[DFT-HSE06] Ta2ZnC (R-3m): formation energy = -0.48 eV per atom
[DFT-r2SCAN] TiIr2Ga (I4/mmm), uniaxially strained by -2% along [001]: calculated band gap = 0.00 eV
[DFT-HSE06] CoPtAl2 (P2_1), uniaxially strained by +1.5% along [100]: density of states within about 0.2 eV of the Fermi level = 0.167 states/eV per atom, spin polarisation near the Fermi level = -41.52 %, largest spin moment on one atom = 1.540 μB
[DFT-HSE06] Ba4TiRuO8 (Cmmm), uniaxially strained by -0.5% along [010]: lattice constant a = 5.701 Å, lattice constant b = 13.12 Å, lattice constant c = 5.698 Å, density = 6.440 g/cm³, mean distance to the nearest neighbour = 2.187 Å, shortest distance from Ba to its first shell of neighbours = 2.724 Å
[DFT-PBEsol] In2BiSb (P21/m), +1.5% biaxial strain in the (100) plane, other dimensions held: mean in-plane stress, positive in tension = 1.491 GPa
[DFT-r2SCAN] BiVCl6 (R-3): lattice constant a = 6.330 Å, lattice constant c = 17.33 Å, density = 3.915 g/cm³, mean distance to the nearest neighbour = 2.432 Å, shortest distance from Bi to its first shell of neighbours = 2.739 Å, longest distance from Bi to its first shell of neighbours = 2.739 Å
[WC] Na2LiSbS4 (I-4) (remark: doubtful): mean electron effective mass = 0.92 electron masses
[DFT-r2SCAN] Fe3Cu4 (R3), cell parameters taken from Fe3Ni4: net magnetic moment = 1.19 μB per atom
[PET-OMat-S (machine-learned potential)] Cu2MgSiSSe3 (Cm): volume = 21.5 Å³ per atom
[DFT-HSE06] ScSb3Se4Te2, isolated sheet, +3% in-plane uniaxial strain perpendicular to the shortest lattice vector, other dimensions fixed (remark: doubtful): electron affinity = 4.71 eV
[DFT-PBEsol] Hf3Zr3PdSb2 (P-62m): density of states within about 0.2 eV of the Fermi level = 0.628 states/eV per atom
[PET-MAD-S 1.6 (machine-learned potential)] InCuAl2O4 (P-6m2), uniaxially strained by -0.75% along [11-20]: lowest optical phonon at the zone centre (negative if imaginary) = 64.15 cm⁻¹
[SevenNet-l3i5 (machine-learned potential)] Ba2ScN4 (I4/mmm): volume = 19.2 Å³ per atom
[MACE-MPA-0 (machine-learned potential)] SrV10O15 (Cmce) (remark: doubtful: it relaxed to a cell whose proportions differ from the given one's by over 8%): lowest optical phonon at the zone centre (negative if imaginary) = -187.2 cm⁻¹
[DFT-PBEsol] CdGd3O (R-3m): transverse speed of sound in a polycrystal = 2.283 km/s, elastic Debye temperature = 270.4 K
[MS-B86bl] InNi5 (P-62m): net magnetic moment = 0.33 μB per atom
[rev-vdW-DF2] Ge5Se6 (R-3m), cell parameters taken from Ge5Te6: calculated band gap = 0.00 eV
[rVV10] Cr2CoGe (P4/mmm) (remark: doubtful: the cell is unstable against strain in DFT): elastic constant C11 = 224.3 GPa, elastic constant C12 = 263.6 GPa, elastic constant C13 = 162.8 GPa, elastic constant C33 = 310.1 GPa, elastic constant C44 = 104.3 GPa
[DFT-r2SCAN] Cd3Cu2O5 (Immm): formation energy = -0.95 eV per atom
[DFT-r2SCAN] CaSrSc4O8 (P-31m): volume = 16.4 Å³ per atom
[HSE06+D3(BJ)] C6H6N2OS2 (P21), at 0.5 GPa: calculated band gap = 2.71 eV
[CHGNet 0.3.0 (machine-learned potential)] PbCr2O5 (P2_1/m) (remark: not the ground state; without LO-TO splitting): highest zone-center phonon frequency = 682 cm⁻¹
[optPBE-vdW] RbZnInCl6 (P312), cell parameters taken from CsZnInCl6: shear modulus (Hill average) = 6.18 GPa, Young's modulus (Hill average) = 16.12 GPa, elastic constant C11 = 32.64 GPa, elastic constant C12 = 14.92 GPa, elastic constant C13 = 7.22 GPa
[DFT-HSE06] SrTaNO2 (Pmc2_1), uniaxial [010] strain of +2%, laterally clamped: mean distance to the nearest neighbour = 2.091 Å, shortest distance from Ta to its first shell of neighbours = 1.884 Å, longest distance from Ta to its first shell of neighbours = 2.296 Å
[DFT-HSE06] SnPb2TeO4Br2 (Amm2): longest distance from Te to its first shell of neighbours = 1.993 Å
[DFT-PBEsol] Cs2UO2Br4 (C2/m): lowest optical phonon at the zone centre (negative if imaginary) = 31.05 cm⁻¹, mean electronic relative permittivity = 3.301, long-wavelength refractive index (mean over directions) = 1.817
[DFT-HSE06] RuF2I2 (Cmmm): calculated band gap = 1.29 eV
[r²SCAN+D3(BJ)] BeCu2GeS4 (Aem2) (remark: doubtful: it includes the strain energy of another functional's geometry): energy relative to the I-4 order = 15.80 meV/atom
[PET-OMAD-S (machine-learned potential)] RbYBiH (R3m): lowest optical phonon at the zone centre (negative if imaginary) = 48.88 cm⁻¹
[DFT-HSE06] K4Cu2AsSb (Amm2), uniaxially strained by -2% along [100]: volume = 30.7 Å³ per atom
[DFT-HSE06] cubic perovskite SrTaO3, biaxially strained by +1.5% in the (110) plane: density of states within about 0.2 eV of the Fermi level = 0.191 states/eV per atom, energy relative to the unstrained cell = 5.904 meV/atom, mean in-plane stress, positive in tension = 4.727 GPa
[DFT-PBEsol] MgTaCo2 (Fm-3m), cell parameters taken from MgTaIr2: calculated band gap = 0.00 eV